DFT results

Formula	Space group	Case	Method	Result
Ti₂BaSb₂S	No. 123	-	DFT-PBE	density of states within about 0.2 eV of the Fermi energy 0.872 states/eV per atom; DOS spin polarization near EF 24.66 %; maximum local spin moment 0.524 μB
LaAg3Si2	P6/mmm	-	DFT-PBE	density of states within about 0.2 eV of the Fermi energy 0.484 states/eV per atom
HfTaNb₂N₄ (hafnium tantalum niobium nitride)	No. 156	on the lattice of TiTaNb2N4	DFT-PBEsol	density of states within about 0.2 eV of the Fermi energy 0.242 states/eV per atom
Mg3GaAs	Pm-3m	-	DFT-PBE	density of states within about 0.2 eV of the Fermi energy 0.601 states/eV per atom; G_VRH 13.12 GPa; modulus of elasticity (Hill average) 34.82 GPa; elastic stiffness constant C11 71.72 GPa; elastic stiffness constant C12 14.31 GPa; elastic stiffness constant C44 7.29 GPa
intermetallic NiAg₂In	No. 156	at 2 GPa	DFT-PBEsol	density of states within about 0.2 eV of the Fermi energy 0.526 states/eV per atom; average electron speed at the Fermi level 5.506 10⁵ m/s
NbMoS₄ (niobium molybdenum sulfide)	No. 187	+0.5% uniaxial strain along [11-20]	DFT (LDA)	density of states within about 0.2 eV of the Fermi energy 0.435 states/eV per atom
GaAs	P63/mmc	-	DFT-PBEsol	density of states within about 0.2 eV of the Fermi energy 0.446 states/eV per atom; average electron speed at the Fermi level 8.567 10⁵ m/s
Ni₂CuInSb (nickel copper indium antimonide)	No. 156	-	WC	density of states within about 0.2 eV of the Fermi energy 0.370 states/eV per atom